DFT results

KZn2BO3Cl2 (space group R32), +1.5% biaxial strain in the (0001) plane, other dimensions held
functional: HSE06
mean distance to the nearest neighbour: 1.920 Å
shortest distance from K to its first shell of neighbours: 3.268 Å
longest distance from K to its first shell of neighbours: 3.268 Å

orthorhombic Mg2CdNi3Zn2 (space group #71), on the lattice of Mg2CdPd3Zn2
functional: r2SCAN
mean distance to the nearest neighbour: 2.676 Å
mean distance from the Ni site to its 12 nearest neighbours: 2.826 Å

InAl3As4 (space group P3m1), on the lattice of InAl3P4
functional: r2SCAN
mean distance to the nearest neighbour: 2.395 Å
mean distance from the As site to its 4 nearest neighbours: 2.420 Å

tetragonal Mo2Ru (space group #139), on the lattice of Ta2Ru
functional: r2SCAN
mean distance to the nearest neighbour: 2.734 Å
mean distance from the Mo site to its 14 nearest neighbours: 2.954 Å

rhombohedral ordered In0.4Ga0.2Al0.4N (space group #160), +2% uniaxial strain along [1-100], other dimensions held
functional: r2SCAN
mean distance to the nearest neighbour: 1.956 Å
shortest distance from Ga to its first shell of neighbours: 1.958 Å
longest distance from Ga to its first shell of neighbours: 2.023 Å

orthorhombic CdGePSb (space group #24), on the lattice of CdGePAs
functional: r2SCAN
mean distance to the nearest neighbour: 2.408 Å
mean distance from the Sb site to its 4 nearest neighbours: 2.607 Å

rhombohedral Mg2Cd4ZnS7 (space group #160), on the lattice of Mg2Cd4ZnSe7
functional: r2SCAN
mean distance to the nearest neighbour: 2.570 Å
mean distance from the S site to its 4 nearest neighbours: 2.605 Å

cubic AlHfIr2 (space group #225), on the lattice of MgHfIr2
functional: PBEsol
mean distance to the nearest neighbour: 2.737 Å
mean distance from the Al site to its 8 nearest neighbours: 2.737 Å

CaZnAg4 (space group F-43m), on the lattice of CaMgAg4
functional: r2SCAN
mean distance to the nearest neighbour: 2.947 Å
mean distance from the Zn site to its 16 nearest neighbours: 3.310 Å

Rb2AuBr (space group Cmcm), on the lattice of Rb2AuCl
functional: HSE06
mean distance to the nearest neighbour: 3.264 Å
mean distance from the Br site to its 6 nearest neighbours: 3.394 Å

tetragonal ordered SrMgSi0.5Ge0.5 (space group #99), -2.25% uniaxial strain along [110], other dimensions held
functional: r2SCAN
mean distance to the nearest neighbour: 2.948 Å
shortest distance from Sr to its first shell of neighbours: 3.272 Å
longest distance from Sr to its first shell of neighbours: 3.425 Å

HfNi6Al (space group P4/mmm), on the lattice of HfNi6Sn
functional: r2SCAN
mean distance to the nearest neighbour: 2.558 Å
mean distance from the Al site to its 12 nearest neighbours: 2.564 Å

orthorhombic PbSiGe2 (space group #25), on the lattice of SnSiGe2
functional: r2SCAN
mean distance to the nearest neighbour: 2.481 Å
mean distance from the Pb site to its 4 nearest neighbours: 2.621 Å

NbPt2 (space group Immm), +3% shear strain between [100] and [001]
functional: r2SCAN
mean distance to the nearest neighbour: 2.785 Å
shortest distance from Nb to its first shell of neighbours: 2.785 Å
longest distance from Nb to its first shell of neighbours: 2.860 Å

tetragonal Al2Se5 (space group #87), on the lattice of In2Se5
functional: r2SCAN
mean distance to the nearest neighbour: 2.506 Å
mean distance from the Al site to its 4 nearest neighbours: 2.478 Å

tetragonal cadmium diarsenide (space group #98), -4.5% biaxial strain in the (110) plane, other dimensions held
functional: HSE06
mean distance to the nearest neighbour: 2.483 Å
shortest distance from As to its first shell of neighbours: 2.408 Å
longest distance from As to its first shell of neighbours: 2.648 Å